Calculated properties

Compound, Symmetry, System, Theory, Remark, Result
monoclinic Ga2O3, -, "S_O defect, on the O site with 3 Ga neighbours at a mean 1.91 Å, net spin 0 μB at charge +2 and 1 μB at charge +1", hybrid DFT (HSE06), a lower electronic state was found; one charge is never the lowest (negative U); one vibration describes it poorly; from an extrapolated curve; such values missed their lab check, "Huang–Rhys factor for lattice relaxation after the charge-state change +2 → +1, evaluated in charge state +1 73"
diamond-cubic Ge, Fd-3m, "As_Ge-Bi_Ge pair, net spin 1 μB at charge +1 and 0 μB at charge 0", HISS, one charge is never the lowest (negative U); it has rearranged away from the named sites; one vibration describes it poorly; from an extrapolated curve; such values missed their lab check, "Huang–Rhys factor for lattice relaxation after the charge-state change +1 → 0, evaluated in charge state 0 43"
baddeleyite (O2Zr), -, "N_O defect, on the O site with 3 Zr neighbours at a mean 2.09 Å, net spin 0 μB at charge +3 and 1 μB at charge +2, in a metastable form at charge +2", DD-r2SCAN, one charge is never the lowest (negative U); the spin is unsure; a lower electronic state was found; one vibration describes it poorly; such values missed their lab check, "Huang–Rhys factor for lattice relaxation after the charge-state change +2 → +3, evaluated in charge state +3 27; effective phonon energy at charge +3, +3/+2 configuration coordinate 71 meV; Huang–Rhys factor for lattice relaxation after the charge-state change +3 → +2, evaluated in charge state +2 100; effective phonon energy at charge +2, +3/+2 configuration coordinate 35 meV"
cubic In2O3, -, "As_O defect, net spin 0 μB at charge +3 and 1 μB at charge +2, in a metastable form at charge +3", DFT (r2SCAN), it has rearranged away from the named sites; a lower electronic state was found; one charge is never the lowest (negative U); one vibration describes it poorly; such values missed their lab check, "Huang–Rhys factor for lattice relaxation after the charge-state change +2 → +3, evaluated in charge state +3 36; effective phonon energy at charge +3, +3/+2 configuration coordinate 48 meV; effective phonon energy at charge +2, +3/+2 configuration coordinate 33 meV"
wurtzite OZn, -, "Te_O defect, net spin 0 μB at charge +2 and 1 μB at charge +1", DFT (r2SCAN), one vibration describes it poorly; one charge would lose its carrier to a band; from an extrapolated curve; such values missed their lab check, "Huang–Rhys factor for lattice relaxation after the charge-state change +1 → +2, evaluated in charge state +2 16; Huang–Rhys factor for lattice relaxation after the charge-state change +2 → +1, evaluated in charge state +1 60"